First-principles data

PET-MAD-S 1.6 (machine-learned potential) predicts that HfAg3NaS4 (Imm2) has a max. Γ phonon freq. (computed cell) of 357.6 cm-1 and a total energy with respect to the P-43m-ordered phase of 37.30 meV/atom. SevenNet-0 (machine-learned potential) gives HfSrBaS4 (Cmmm) a max. Γ phonon freq. (computed cell) of 438.1 cm-1 and a total energy with respect to the I4mm-ordered phase of 0.241 meV/atom. SevenNet-l3i5 (machine-learned potential) gives SnCdCs2TeSe3 (P21) a max. Γ phonon freq. (computed cell) of 207.1 cm-1 and a total energy with respect to the Cm-ordered phase of -3.178 meV/atom. r2SCAN predicts that vanadium(IV) oxide (VO2) (I41/a) (with the lattice vectors of NbO2) has a max. Γ phonon freq. (computed cell) of 760.0 cm-1. PBEsol gives InAu2Fe (Pmmm) a max. Γ phonon freq. (computed cell) of 177.9 cm-1, a ν_H of 0.373, a polycrystalline P-wave velocity of 3.681 km s⁻¹, a polycrystalline transverse sound velocity of 1.658 km s⁻¹ and a Debye temperature derived from elastic moduli of 218.4 K. PET-OMat-S (machine-learned potential) predicts that AlIrZrBe (P-42m) has a max. Γ phonon freq. (computed cell) of 428.0 cm-1 and a total energy with respect to the F-43m-ordered phase of 98.17 meV/atom. PET-OMat-S (machine-learned potential) gives SnPbLi2S2Se2 (P-42m) (P2-ordered, unlike-pair fraction 67%) a max. Γ phonon freq. (computed cell) of 365.5 cm-1 and a total energy with respect to the C2-ordered phase of 8.689 meV/atom. PET-OMat-S (machine-learned potential) predicts that TaCrSr2O6 (P4/mcc) (remark: not the ground state) has a max. Γ phonon freq. (computed cell) of 848.5 cm-1 and a total energy with respect to the I4/m-ordered phase of 30.18 meV/atom. MACE-MPA-0 (machine-learned potential) gives Sn2TiIn3O6 (C2/c) a max. Γ phonon freq. (computed cell) of 538.7 cm-1 and a total energy with respect to the C2/m configuration with 67% unlike-atom pairs of -22.77 meV/atom. MACE-MPA-0 (machine-learned potential) predicts that Ir2ScHf (P42/mmc) has a max. Γ phonon freq. (computed cell) of 269.7 cm-1 and a total energy with respect to the Fm-3m-ordered phase of -0.097 meV/atom. N12 gives ordered MgS0.25Se0.5Te0.25 (Aem2) a max. Γ phonon freq. (computed cell) of 323.0 cm-1, a median optical transition energy of 5.924 eV and a total energy with respect to the I-42m-ordered phase of 6.371 meV/atom. PET-MAD-S 1.6+D3(BJ) (machine-learned potential) gives Na2TeF6 (P-31m) (P-31m-ordered, unlike-pair fraction 33%) a max. Γ phonon freq. (computed cell) of 513.8 cm-1 and a total energy with respect to the P312-ordered phase of 364.3 meV/atom. PET-MAD-S 1.6 (machine-learned potential) predicts that Ag2CdSnS2Se2 (Aem2) has a max. Γ phonon freq. (computed cell) of 313.6 cm-1 and a total energy with respect to the Fmm2-ordered phase of 84.67 meV/atom. SevenNet-l3i5 (machine-learned potential) gives Ta2Ni3PdAu2 (I212121) a max. Γ phonon freq. (computed cell) of 213.9 cm-1 and a total energy with respect to the C222-ordered phase of -18.75 meV/atom. PET-OMat-S+D3(BJ) (machine-learned potential) gives Li2TeCl6 (P-31m) (P-31m-ordered, unlike-pair fraction 33%) a max. Γ phonon freq. (computed cell) of 266.6 cm-1 and a total energy with respect to the P-31m configuration with 67% unlike-atom pairs of 365.1 meV/atom. PBEsol gives GaNbF3 (Pm-3m) a max. Γ phonon freq. (computed cell) of 446.0 cm-1. PET-OMat-S (machine-learned potential) predicts that AlCoNbLi (P-43m) has a max. Γ phonon freq. (computed cell) of 496.8 cm-1 and a total energy with respect to the F-43m-ordered phase of 167.0 meV/atom. MACE-MPA-0 (machine-learned potential) gives Pb2RuCaO6 (R-3) (R-3-ordered, unlike-pair fraction 50%) a max. Γ phonon freq. (computed cell) of 564.1 cm-1 and a total energy with respect to the R-3 configuration with 57% unlike-atom pairs of 49.70 meV/atom. MACE-MPA-0 (machine-learned potential) gives cobalt monoselenide (CoSe) (R-3m) (with the lattice vectors of MnSe) a max. Γ phonon freq. (computed cell) of 102.2 cm-1. MACE-MPA-0 (machine-learned potential) gives NbHfPbBaO6 (P42/mmc) a max. Γ phonon freq. (computed cell) of 678.2 cm-1 and a total energy with respect to the F-43m-ordered phase of -0.434 meV/atom. SevenNet-0+D3(BJ) (machine-learned potential) predicts that Rb2CdGeSe4 (C2) (remark: doubtful: it relaxed to a cell whose proportions differ from the given one's by over 8%) has a max. Γ phonon freq. (computed cell) of 297.6 cm-1 and a total energy with respect to the I-4 configuration with 100% unlike-atom pairs of 29.44 meV/atom. PBEsol gives ZrAu3NaTe4 (Imm2) a max. Γ phonon freq. (computed cell) of 250.6 cm-1 and a total energy with respect to the P-43m-ordered phase of 58.95 meV/atom. SevenNet-0 (machine-learned potential) gives ZnAl2B6 (P63/mmc) a max. Γ phonon freq. (computed cell) of 914.2 cm-1 and a total energy with respect to the P6/mmm configuration with 50% unlike-atom pairs of 26.00 meV/atom. CHGNet 0.3.0 (machine-learned potential) predicts that WSiO4 (Pmmm) (Pmm2 order with 50% unlike pairs) has a max. Γ phonon freq. (computed cell) of 821.0 cm-1. LDA predicts that Na2CsOCl (P4/mbm) has a max. Γ phonon freq. (computed cell) of 346.4 cm-1.